DFT results

compound & symmetry & method & average distance between Cl and its 4 nearest neighbours [Å] \\
\hline
Na$_2$CdBrCl$_3$ & Amm2 & PBEsol & 2.743 \\